{"formula": "PdSnZr", "sg": "#194", "case": "neutral antisite Pd on the Sn sublattice, 36-atom supercell, referenced to the pure elements", "xc": "DFT-PBEsol", "defect formation energy [eV]": -0.07}
{"formula": "Al3Ga3In2Sb8", "sg": "#1", "case": "neutral interstitial O atom, 32-atom supercell, referenced to the pure elements", "xc": "DFT-HSE06", "remark": "doubtful: it includes the strain energy of another functional's geometry", "defect formation energy [eV]": -2.09}
{"formula": "Ag3InMg2", "sg": "#65", "case": "neutral interstitial C atom, 36-atom supercell, referenced to the pure elements", "xc": "DFT (LDA)", "remark": "doubtful: it includes the strain energy of another functional's geometry", "defect formation energy [eV]": 3.35}
{"formula": "Nb2PdS2Se4", "sg": "#12", "case": "neutral interstitial O atom, 27-atom supercell, referenced to the pure elements", "xc": "DFT-PBEsol", "remark": "doubtful: it includes the strain energy of another functional's geometry", "defect formation energy [eV]": -0.42}
{"formula": "Ag4In8Sr", "sg": "#12", "case": "neutral antisite Ag on the In sublattice (10-fold site), 26-atom supercell, referenced to the pure elements", "xc": "PET-OMat-S (machine-learned potential)", "defect formation energy [eV]": -0.29}
{"formula": "Zr2RuGa8", "sg": "P4/mmm", "case": "neutral Ru vacancy, 44-atom cell, from the pure elements", "xc": "DFT-PBEsol", "defect formation energy [eV]": 1.23}
{"formula": "Mg4MnN8Ta3", "sg": "#166", "case": "neutral antisite Mn on the Ta sublattice, 32-atom supercell, referenced to the pure elements", "xc": "DFT-HSE06", "remark": "doubtful: it includes the strain energy of another functional's geometry", "defect formation energy [eV]": 2.56}
{"formula": "O12Sr4TaTi3", "sg": "#229", "case": "neutral vacancy on the O sublattice (next to 1 Ta and 1 Ti), 40-atom supercell, referenced to the pure elements", "xc": "MACE-MPA-0 (machine-learned potential)", "defect formation energy [eV]": 6.63}
{"formula": "RhZn7", "sg": "#225", "case": "neutral antisite Zn on the Rh sublattice, 32-site supercell, μ_Zn at the Zn-rich limit", "xc": "OFR2", "remark": "doubtful: it includes the strain energy of another functional's geometry", "defect formation energy [eV]": 0.25}
{"formula": "Al2Ga6N5P3", "sg": "#8", "case": "neutral interstitial Ga, 32-atom supercell, referenced to the pure elements", "xc": "DFT-r2SCAN", "defect formation energy [eV]": 4.67}
{"formula": "In5PdY3", "sg": "#157", "case": "neutral vacancy on the Y sublattice, 27-atom supercell, referenced to the pure elements", "xc": "DFT-r2SCAN", "defect formation energy [eV]": 3.05}
{"formula": "CaFeO3", "sg": "Pnma", "case": "neutral O vacancy (4-fold site), 40-atom cell, from the pure elements", "xc": "DFT-r2SCAN", "defect formation energy [eV]": 1.85}
{"formula": "Al9Cu2Pt4", "sg": "#156", "case": "neutral vacancy on the Pt sublattice (site 1 of 4), 45-atom supercell, referenced to the pure elements", "xc": "BEEF-vdW", "remark": "doubtful: it includes the strain energy of another functional's geometry", "defect formation energy [eV]": 2.80}
{"formula": "B4N3P", "sg": "#38", "case": "neutral vacancy on the P sublattice, 64-atom supercell, referenced to the pure elements", "xc": "DFT (LDA)", "remark": "doubtful: it includes the strain energy of another functional's geometry", "defect formation energy [eV]": 1.70}
{"formula": "Rh2Sr3Zn", "sg": "#167", "case": "neutral vacancy on the Zn sublattice, 24-atom supercell, referenced to the pure elements", "xc": "optB88-vdW", "remark": "doubtful: it includes the strain energy of another functional's geometry", "defect formation energy [eV]": 1.76}
{"formula": "GePt3Si2Ti3", "sg": "#44", "case": "neutral vacancy on the Ti sublattice (site 2 of 2), 36-atom supercell, referenced to the pure elements", "xc": "DFT-PBEsol", "remark": "doubtful", "defect formation energy [eV]": 4.50}
{"formula": "GeS", "case": "neutral vacancy on the Ge sublattice in a sheet, 32-site supercell, μ_Ge at the Ge-rich limit", "xc": "DFT-HSE06", "remark": "doubtful: it includes the strain energy of another functional's geometry", "defect formation energy [eV]": 2.65}
{"formula": "Ge10SiSn", "sg": "#156", "case": "neutral antisite Si on the Sn sublattice, 48-atom supercell, referenced to the pure elements", "xc": "DFT-r2SCAN", "defect formation energy [eV]": -0.28}
{"formula": "C2MoSiTi2", "sg": "#156", "case": "neutral vacancy on the Si sublattice (12-fold site), 48-atom supercell, referenced to the pure elements", "xc": "DFT-HSE06", "remark": "doubtful: it includes the strain energy of another functional's geometry", "defect formation energy [eV]": 2.03}
{"formula": "PdPt14W", "sg": "#123", "case": "neutral antisite W on the Pt sublattice (site 2 of 5), 32-atom supercell, referenced to the pure elements", "xc": "r2SCAN+SOC", "defect formation energy [eV]": -0.13}
{"formula": "AgBiO8W2", "sg": "#12", "case": "neutral interstitial W, 24-atom supercell, referenced to the pure elements", "xc": "DFT-PBEsol", "defect formation energy [eV]": 3.21}
{"formula": "AgCoCu5", "sg": "#107", "case": "neutral vacancy on the Ag sublattice, 35-atom supercell, referenced to the pure elements", "xc": "DFT-PBEsol", "defect formation energy [eV]": 0.23}
{"formula": "monoclinic EuO4P", "case": "neutral vacancy on the O sublattice (site 2 of 4), 24-atom supercell, referenced to the pure elements", "xc": "DFT-HSE06", "remark": "doubtful: it includes the strain energy of another functional's geometry", "defect formation energy [eV]": 5.42}
{"formula": "Fe8MnPdPt2", "sg": "#6", "case": "neutral antisite Mn on the Fe sublattice (site 2 of 5), 24-atom supercell, referenced to the pure elements", "xc": "DFT-HSE06", "remark": "not the ground state; doubtful: it includes the strain energy of another functional's geometry", "defect formation energy [eV]": 0.25}